Simulation summary

[GGA-PBEsol] K2AuCuSe2 (space group C2/m), +1.5% biaxial strain in the (010) plane, other dimensions held: effective mass of electrons = 0.33 m_e